Task: estimate the DD-r2SCAN result for B on Si's site next to a vacancy of Si in 4H-SiC (space group P63mc) (on the hexagonal site of Si and the hexagonal site of Si, net spin 2 μB at charge -1 and 3 μB at charge -2, in a metastable form at charge -1) (remark: may be a broken-symmetry spin state; the spin is unsure; the pair isn't bound at some charges; such barriers missed their lab check, and real ones can be far lower).
Answer: classical capture barrier from the configuration-coordinate curves (electron capture at charge -1) 1.96 eV and Marcus capture barrier (electron capture at charge -1) 1.81 eV